Computed values

r²SCAN gives interstitial H in a-InGaZnO4 cooled at a rate of 270 K ps⁻¹ (charge -1, with H bonded to Ga at 1.67 Å, In at 2.34 Å, and 2.46 Å from the nearest O) (remark: a learned potential made the glass; this method's wavenumbers just missed their lab check) an ω_max of H (harmonic) of 1540 1/cm and a Bader net charge on hydrogen of -0.49 e.